Calculations on the reaction O-SiMe2(OMe)* + H2O → O-SiMe2(OH)* + MeOH (co-reactant's ligand exchange; following O-H* + SiMe2(OMe)2 → O-SiMe2(OMe)* + MeOH; the grafted Si is bonded to one O of the surface) on OH-terminated α-cristobalite SiO2(101) with 4.9 OH nm⁻² as single silanols (1.63 nm² cell) with r²SCAN+rVV10 yield a zero-point correction to the barrier height measured from the adsorbed reactants of -0.07 eV, a zero-point energy of the transition state relative to that of the isolated reactants of 0.04 eV, a zero-point vibrational energy (ZPVE) correction to the adsorption energy prior to reaction of 0.11 eV and a zero-point contribution to the reaction energy, with reactants and products each at infinite separation of 0.11 eV.

With r²SCAN+rVV10, we obtain for the etch step (*Ge)3GeBr + Br(g) → (*Ge)2GeBr2 + *Ge• (Br• breaking the Ge-Ge back bond) on Ge(111), with one H on each top Ge atom (1.25 nm² cell) (remark: its electronic state is in doubt; the saddle covers only part of the step; the saddle may be that of another motion) a ΔE_ZPE for the forward barrier, taken from the beginning of the path of -0.01 eV.